Simulation summary

Task: estimate the DFT-r2SCAN result for La2Ir3GaSi4 (space group P-4m2).
Answer: states at Fermi level with spin-orbit coupling 0.55 per eV per atom

Task: estimate the DFT-r2SCAN result for Ca2LaPdPt2Sn3 (space group Amm2).
Answer: states at Fermi level with spin-orbit coupling 0.46 per eV per atom